{"formula": "gas-phase reaction Si(CH3)3(OCH(CH2N(CH3)2)(CH3)) → CH3N(CH3)CH2C(CH3)O + SiH(CH3)3", "xc": "r2SCAN-D4//PBE0-D3(BJ)", "remark": "not checked against measurements", "reaction enthalpy at 298 K [kJ/mol]": 158.6}
{"formula": "gas-phase reaction AlEt2Cl + H2O → AlEtCl(OH) + C2H6", "xc": "ωB97M(2)//PBE0-D3(BJ)", "remark": "not checked against measurements", "reaction enthalpy at 298 K [kJ/mol]": -146.3}
{"formula": "the gas-phase reaction Ga(OMe) → GaH + HCHO", "xc": "ωB97M-V//PBE0-D3(BJ)", "remark": "not checked against measurements", "reaction enthalpy at 298 K [kJ/mol]": 213.8, "Gibbs energy of reaction at 298 K and 1 bar [kJ/mol]": 178, "Gibbs energy of reaction at 500 K and 1 bar [kJ/mol]": 151, "Gibbs energy of reaction at 700 K and 1 bar [kJ/mol]": 124}
{"formula": "the gas-phase reaction Al(dmap)I2 → Al(CH3NCH2CH(CH3)O)I2 + CH3", "case": "dmap: 1-dimethylamino-2-propoxide", "xc": "r2SCAN-D4//PBE0-D3(BJ)", "remark": "not checked against measurements", "reaction enthalpy at 298 K [kJ/mol]": 277.5}
{"formula": "gas-phase reaction Al(CH3CH(CH2)CH3)2Cp → AlH(CH3CH(CH2)CH3)Cp + CH3C(CH2)CH3", "xc": "PBE0-D3(BJ)", "remark": "the same calculation in ωB97M-V missed its lab check", "reaction enthalpy at 298 K [kJ/mol]": 111.1, "reaction entropy at 298 K and 1 bar [J/(mol K)]": 180}
{"formula": "the gas-phase reaction ZrMe4 + NH3 → ZrMe3(NH2) + CH4", "xc": "CCSD(T)//PBE0-D3(BJ)", "remark": "not checked against measurements", "reaction enthalpy at 298 K [kJ/mol]": -116.8}
{"formula": "gas-phase reaction Ge(OEt)2 → GeH(OEt) + MeCHO", "xc": "PBE0-D3(BJ)", "remark": "not checked against measurements", "reaction enthalpy at 298 K [kJ/mol]": 172.3, "reaction entropy at 298 K and 1 bar [J/(mol K)]": 175}
{"formula": "gas-phase reaction MoCl4(PMe3)2 + NH3 → MoCl3(NH2)(PMe3)2 + HCl", "xc": "ωB97M-V//PBE0-D3(BJ)", "remark": "not checked against measurements", "reaction enthalpy at 298 K [kJ/mol]": 41.5, "Gibbs energy of reaction at 298 K and 1 bar [kJ/mol]": 48, "Gibbs energy of reaction at 500 K and 1 bar [kJ/mol]": 52, "Gibbs energy of reaction at 700 K and 1 bar [kJ/mol]": 55}
{"formula": "gas-phase ligand exchange between Al(CH3)2Cl and AlI3 to form Al(CH3)2I and AlClI2", "xc": "PBE0-D3(BJ)//ωB97X-D3(BJ)", "remark": "not checked against measurements", "reaction enthalpy at 298 K [kJ/mol]": 3.7}
{"formula": "RhCl(PF3)2 + CH3CH2I → Rh(C2H5)ClI(PF3)2 (gas phase, oxidative addition)", "xc": "r2SCAN-D4//ωB97X-D3(BJ)", "remark": "the same calculation in ωB97M-V missed its lab check on transition metals' reaction enthalpies", "reaction enthalpy at 298 K [kJ/mol]": -113.6}
{"formula": "gas-phase abstraction Ir(MeCp)(chd) + NH2 → Ir(cyclo[CH2CHCHCHCHCH])(MeCp) + NH3", "case": "chd: 1,3-cyclohexadiene", "xc": "ωB97M-V//ωB97X-D3(BJ)", "remark": "this method missed its lab check on transition metals' reaction enthalpies", "reaction enthalpy at 298 K [kJ/mol]": -70.8, "Gibbs energy of reaction at 100 °C and 1 bar [kJ/mol]": -73.6, "Gibbs energy of reaction at 200 °C and 1 bar [kJ/mol]": -74.6, "Gibbs energy of reaction at 300 °C and 1 bar [kJ/mol]": -75.7, "Gibbs energy of reaction at 400 °C and 1 bar [kJ/mol]": -76.8}
{"formula": "gas-phase reaction AsH2(OEt) → AsH2(OH) + C2H4", "xc": "CCSD(T)//PBE0-D3(BJ)", "remark": "not checked against measurements", "reaction enthalpy at 298 K [kJ/mol]": 64.9}
{"formula": "the gas-phase reaction CH3CH2CCH → CH2CCH + CH3", "xc": "CCSD(T)//PBE0-D3(BJ)", "reaction enthalpy at 298 K [kJ/mol]": 327.8}
{"formula": "gas-phase reaction Si(CH3)3(OC(CH3)(CHC(CH3)(O))) → Si(CH3)3(OC(CH3)(CHCO)) + CH3", "xc": "r2SCAN-D4//PBE0-D3(BJ)", "reaction enthalpy at 298 K [kJ/mol]": 323.6}
{"formula": "gas-phase reaction TiCp2Cl2 + H2 → TiCp2HCl + HCl", "xc": "r2SCAN-D4//PBE0-D3(BJ)", "remark": "not checked against measurements", "reaction enthalpy at 298 K [kJ/mol]": 115.4}
{"formula": "gas-phase reaction TiCp(NMe2)3 + NH3 → Ti(NH2)(NMe2)3 + CpH", "xc": "ωB97M-V//PBE0-D3(BJ)", "remark": "not checked against measurements", "reaction enthalpy at 298 K [kJ/mol]": 64.1, "Gibbs energy of reaction at 298 K and 1 bar [kJ/mol]": 47, "Gibbs energy of reaction at 500 K and 1 bar [kJ/mol]": 35, "Gibbs energy of reaction at 700 K and 1 bar [kJ/mol]": 24}
{"formula": "gas-phase reaction CH3N(CH3)CHCHN(CH3)CH3 → CH3N(CH3)CHCHNCH3 + CH3", "xc": "PBE0-D3(BJ)", "reaction enthalpy at 298 K [kJ/mol]": 231.0, "reaction entropy at 298 K and 1 bar [J/(mol K)]": 190}
{"formula": "the gas-phase reaction MoO2Br2 + SiCl(OSiH3)3 → MoO(OSi(OSiH3)3)Br2Cl", "case": "second reactant: a molecular model of a chloride; surface modeled: silica", "xc": "PW6B95-D3(BJ)//ωB97X-D3(BJ)", "remark": "not checked against measurements; the new group bends back onto the metal, which a surface may not allow", "reaction enthalpy at 298 K [kJ/mol]": -57.2}
{"formula": "gas-phase reaction W(OtBu)6 → W(OH)(OtBu)5 + Me2C=CH2", "xc": "r2SCAN-D4//PBE0-D3(BJ)", "remark": "not checked against measurements", "reaction enthalpy at 298 K [kJ/mol]": 55.8}
{"formula": "gas-phase reaction Ir(EtCp)(cod) → Ir(EtCp) + cod", "case": "cod: 1,5-cyclooctadiene", "xc": "ωB97M-V//PBE0-D3(BJ)", "remark": "not checked against measurements", "reaction enthalpy at 298 K [kJ/mol]": 489.3}
{"formula": "gas-phase reaction Al(OMe)3 + H2O → Al(OH)(OMe)2 + MeOH", "xc": "CCSD(T)//PBE0-D3(BJ)", "remark": "not checked against measurements", "reaction enthalpy at 298 K [kJ/mol]": -1.8}
{"formula": "gas-phase reaction Hf(N(CH3)2)3Cp + Si(NH2)4 → Hf(NHSi(NH2)3)(N(CH3)2)2Cp + HN(CH3)2", "case": "second reactant: a molecular model of an amino group; surface modeled: silicon nitride", "xc": "PW6B95-D3(BJ)//ωB97X-D3(BJ)", "remark": "not checked against measurements; the new group bends back onto the metal, which a surface may not allow", "reaction enthalpy at 298 K [kJ/mol]": -26.7}
{"formula": "abstraction RuF5(g) + H(g) → RuF4(g) + HF(g)", "xc": "PW6B95-D3(BJ)//ωB97X-D3(BJ)", "remark": "the same calculation in ωB97M-V missed its lab check on transition metals' reaction enthalpies", "reaction enthalpy at 298 K [kJ/mol]": -309.6}
{"formula": "the gas-phase reaction Nb(N(CH3)2)5 → NbH(N(CH3)2)4 + CH3NCH2", "xc": "RPBE//PBE0-D3(BJ)", "remark": "not checked against measurements", "reaction enthalpy at 298 K [kJ/mol]": 81.0}
{"formula": "gas-phase reaction BCl2(NHiPr) → BCl2(NH2) + propene", "xc": "r2SCAN-D4//PBE0-D3(BJ)", "remark": "not checked against measurements", "reaction enthalpy at 298 K [kJ/mol]": 76.5}
{"formula": "gas-phase reaction CH2C(OH)CHCO → CH2C(O)CHCO + H", "xc": "ωB97M-V//PBE0-D3(BJ)", "remark": "not checked against measurements", "reaction enthalpy at 298 K [kJ/mol]": 339.4}
{"formula": "gas-phase reaction RuF5 + H2 → RuHF4 + HF", "xc": "CCSD(T)//PBE0-D3(BJ)", "remark": "not checked against measurements", "reaction enthalpy at 298 K [kJ/mol]": -111.4}
{"formula": "gas-phase reaction Hf(N(CH3)2)3Cp → Hf(N(CH3)2)3 + Cp", "xc": "rev-vdW-DF2//PBE0-D3(BJ)", "remark": "not checked against measurements", "reaction enthalpy at 298 K [kJ/mol]": 393.5}
{"formula": "gas-phase reaction cyclo[CH(CH2CH3)CH2CH2CH2CH2CH2] → cyclo[C(CH2CH3)CH2CH2CH2CH2CH] + H2", "xc": "r2SCAN+rVV10//PBE0-D3(BJ)", "remark": "not checked against measurements", "reaction enthalpy at 298 K [kJ/mol]": 114.2}
{"formula": "gas-phase reaction cyclo[C(CH3)CH2CH2CHCHCH] → cyclo[C(CH3)CH2CHCHCHCH] + H", "xc": "r2SCAN+rVV10//PBE0-D3(BJ)", "reaction enthalpy at 298 K [kJ/mol]": 284.3}
{"formula": "gas-phase reaction SiHMe(OEt)2 + NH3 → SiHMe(NH2)(OEt) + EtOH", "xc": "CCSD(T)//PBE0-D3(BJ)", "remark": "not checked against measurements", "reaction enthalpy at 298 K [kJ/mol]": 50.4}
{"formula": "the gas-phase reaction H2O + Si(NH2)4 → NH3 + Si(OH)(NH2)3", "case": "second reactant: a molecular model of an amino group; surface modeled: silicon nitride", "xc": "ωB97M-V//ωB97X-D3(BJ)", "remark": "not checked against measurements", "reaction enthalpy at 298 K [kJ/mol]": -44.4, "Gibbs energy of reaction at 100 °C and 1 bar [kJ/mol]": -52.2, "Gibbs energy of reaction at 200 °C and 1 bar [kJ/mol]": -54.2, "Gibbs energy of reaction at 300 °C and 1 bar [kJ/mol]": -56.1, "Gibbs energy of reaction at 400 °C and 1 bar [kJ/mol]": -57.9}